Calculated properties

1. Zr₅P₂S₄ in R-3m, #166: r²SCAN electronic DOS in a window of about ±0.4 eV centered on the Fermi energy 0.345 states/eV per atom
2. BaZn₂Sb₂ in I4/mmm, #139, substitutional Si impurity at the Sb site, 1 out of 10: HISS electronic DOS in a window of about ±0.4 eV centered on the Fermi energy 0.211 states/eV per atom
3. Au₅Al in P-62m, #189, neutral Al on the Au site (next to 2 Al and 10 Au), calculated in a cell of 36 atoms: GGA-PBEsol electronic DOS in a window of about ±0.4 eV centered on the Fermi energy 0.305 states/eV per atom
4. MoCoSi in Pnma, #62: TM electronic DOS in a window of about ±0.4 eV centered on the Fermi energy 0.814 states/eV per atom